GGA-PBEsol gives the Ba-Au compound BaAu (P63/mmc) a computed energy band gap of 0.00 eV.
DD-PBE0 predicts that SnPbCl2I2 (P-1) has a computed energy band gap of 3.31 eV.
LDA (VWN) predicts that NbZn (P4/mmm) has an average DOS within approximately ±0.2 eV of the Fermi level of 0.491 states/eV per atom and a mean Fermi speed of 5.894 10⁵ m/s.
PET-OMAD-S (machine-learned potential) gives the zirconium aluminum boride ZrAl2B6 (R-3m) a formation enthalpy of -0.34 eV atom⁻¹.